According to DFT (LDA), Ga-doped polar orthorhombic Hf₀.₅Zr₀.₅O₂ (Pca2₁) with Ga on 6.25% of cation sites and charge-compensating vacancies on 1.56% of O sites ((001) film at 0% biaxial strain, one quasi-random Hf15Zr15Ga2O63 cell) (remark: not checked against measurements) has a lattice constant a of 5.185 Å, a lattice constant b of 4.986 Å and a lattice constant c of 5.012 Å.
At the transition-state theory on ωB97M-V//r2SCAN+rVV10 level, the reaction [C6H4N3]* + MoO2Cl2 → Cl* + [C6H4N3]MoO2Cl at a full inhibitor layer of benzotriazole (bound by benzotriazole + OH* → C6H4N3* + H2O; 3.6 per nm²), less one molecule per cell, on amorphous Al₂O₃ surface with an OH density of 7.2 nm⁻² (1.11 nm² cell, gas at 10 Pa) (remark: not checked against measurements; from a constrained structure, not a true saddle; one patch of a glass that a learned potential made; the slab has a lower form; with estimated vibrations) shows a log10 of the rate constant of the reaction from the adsorbed state in s⁻¹ (400 °C) of -0.9.
According to r2SCAN + dilute-defect thermodynamics, interstitial Rh in Rh2Si (Pnma) (remark: not checked against measurements; a host atom left its site as it relaxed; may depend on the cell's size) has an effective formation energy at low temperature (stoichiometric crystal) of 4.36 eV.
According to RPBE//r2SCAN+rVV10, the removal of one surface atom as Ru(g) on initially bare Ru(10-10), after adsorbing 4.4 O per nm² (0.92 nm² cell) (remark: not checked against measurements; an upper bound; r2SCAN+rVV10's magnetism here may be an artefact) has a removal energy (at the easiest site found, with any ligands taken from the surface) of 6.57 eV.
According to detailed balance with unit sticking on optB88-vdW//rev-vdW-DF2, MoCp(CO)2(NO) adsorbed on Mo(321) (remark: the same calculation in rev-vdW-DF2 missed its lab check on binding energies) has a log10 of the desorption rate constant in s⁻¹ (200 °C) of -44.1, a log10 of the desorption rate constant in s⁻¹ (300 °C) of -32.7 and a log10 of the desorption rate constant in s⁻¹ (400 °C) of -24.8.
According to r2SCAN+rVV10, pseudomorphic Ta on TiN(111), with a full layer of O in the places of the next N (3 monolayers) (remark: an idealized termination) has a work function of 5.02 eV, a shortest distance from the first layer to substrate O of 2.26 Å, a Bader charge per atom of the first layer of 0.56 e, a magnitude of the top layer's Hirshfeld spin moment per atom of 0.23 μB and a top layer's d-band centre relative to the Fermi level of 1.25 eV.
According to B3LYP-D4/C-PCM with no outer waters, HfCl(OH)₂(H₂O)₄⁺ (aq) (pentagonal bipyramidal, singlet) has a bond length from Hf to Cl of 2.525 Å, a shortest bond length from Hf to hydroxide of 1.986 Å, a longest bond length from Hf to hydroxide of 2.007 Å, a shortest bond length from Hf to water of 2.263 Å and a longest bond length from Hf to water of 2.360 Å.
At the B2GP-PLYP-D3(BJ)//ωB97X-D3(BJ) level, dissociative electron capture by VCl yielding V⁻ + Cl in the gas phase (remark: not checked against measurements) shows a thermochemical threshold energy at 0 K of 3.85 eV.
At the rev-vdW-DF2 level, Rh(cod)Cp adsorbed on Rh(111) precovered with 3.8 NH per nm² (1.57 nm² cell, cod: 1,5-cyclooctadiene) shows a net Bader charge on the adsorbate of 0.01 e, a work function change on adsorption of -0.24 eV and a highest harmonic wavenumber of the adsorbate of 3155 cm-1.
At the r2SCAN+rVV10//rev-vdW-DF2 level, solid Ti2(OiPr)4Cl4 (molecular crystal, space group P21/c, 2 formula units per primitive cell) (remark: the same calculation in rev-vdW-DF2 missed its lab check on differences between like compounds; melting and decomposition are ignored; a very soft mode may overstate the entropy and pressure) shows a log10 of the vapor pressure in Pa (-25 °C) of -4.4, a log10 of the vapor pressure in Pa (25 °C) of -0.4, a log10 of the vapor pressure in Pa (75 °C) of 2.5 and a sublimation temperature at a vapor pressure of 1 Torr of 341 K.
According to r2SCAN+rVV10, Ta(NMe2)5 adsorbed on bare monoclinic HfO2(-111) (coverage 0.76 per nm², intact) (remark: partly dissociated, with a bond stretched by over 18%) has a deformation energy of the surface of 1.58 eV, a deformation energy of the adsorbate of 3.98 eV, an interaction energy of the deformed adsorbate and surface of -8.13 eV and a nonlocal dispersion term of the adsorption energy of -1.28 eV.
According to r2SCAN-D4/SMD//B3LYP-D4, SiF₃–CH₃ + OH⁻(aq) (Si–C cleavage, low-k SiCOH cluster model) (4 further explicit waters, etchant at 1 mol/L, associative path) (remark: this method missed its lab check) has a Gibbs energy of the reactant complex relative to the separated reactants (25 °C) of 31.8 kJ/mol, a Gibbs energy of the first intermediate relative to the separated reactants (adduct, 25 °C) of -39.3 kJ/mol, a Gibbs energy of the second transition state relative to the separated reactants (Si-O forms, 25 °C) of 5.4 kJ/mol, a Gibbs energy of the second intermediate relative to the separated reactants (adduct, 25 °C) of 1.2 kJ/mol, a Gibbs energy of the third transition state relative to the separated reactants (Si-C breaks and H transfer, 25 °C) of 84.8 kJ/mol and a Gibbs energy of the product complex relative to the separated reactants (25 °C) of -146.2 kJ/mol.
At the r2SCAN-D4/SMD//B3LYP-D4 with 12 explicit outer waters level, [Au(NH₃)(H₂O)₃]³⁺(aq) ⇌ [Au(NH₃)(OH)(H₂O)₂]²⁺(aq) + H⁺(aq) (remark: the same calculation in ωB97M-V/SMD missed its lab check; the method's mean absolute error on like measurements is 2.6 log units) shows a pKa at 25 °C of -2.2.
According to r2SCAN+rVV10, the reaction C3H9Si* + H2 → C3H10Si + H* at a full inhibitor layer of (dimethylamino)trimethylsilane (bound by SiMe3(NMe2) + H* → SiC3H9* + C2H7N; 2.7 per nm²) on amorphous MoO₃ with 4.1 OH/nm² (model of the native oxide on Mo) (1.46 nm² cell) (remark: one patch of a glass that a learned potential made) has a Si-H distance at the transition state (a bond that the reaction forms) of 1.79 Å, a H-O distance at the transition state (a bond that the reaction forms) of 1.09 Å, a H-H distance at the transition state (a bond that the reaction breaks) of 1.16 Å, a Si-O distance at the transition state (a bond that the reaction breaks) of 1.97 Å and a lower bound on the transition state's imaginary frequency of 624 cm-1.
At the B2GP-PLYP-D3(BJ)//ωB97X-D3(BJ) level, the gas-phase dissociative ionization e⁻ + GaBr3(NCMe) → GaBr2(NCMe) + Br⁺ + 2 e⁻ (NCMe: acetonitrile) (remark: not checked against measurements) shows a thermochemical threshold energy at 0 K of 15.48 eV.
According to rev-vdW-DF2, an adlayer of CH3 on Hf/N-terminated HfN(100) (1.03 nm² cell) (remark: not checked against measurements; the surface itself rearranges; a forced packing, past saturation; the program warned about an electronic state) has a mean adsorption energy per adsorbate (negative if bound) (12.7 per nm²) of -1.36 eV.